Simulation summary

Formula & Case & Functional & Reacting C-H distance at the transition state [Å] & Reacting H-Ru distance at the transition state [Å] & Reacting C-Ru distance at the transition state [Å] \\
\hline
bare Ru(0001) & reaction Hf(NMe2)4 → C8H23HfN4* + H* (by C-H scission; Hf(NMe2)4 = tetrakis(dimethylamido)hafnium) at a full inhibitor layer of trichloro(propyl)silane (bound by Si(nPr)Cl3 → SiC3H7Cl* + 2 Cl*; 1.3 per nm²), 1.57 nm² cell & r2SCAN+rVV10 & 1.50 & 1.72 & 2.29 \\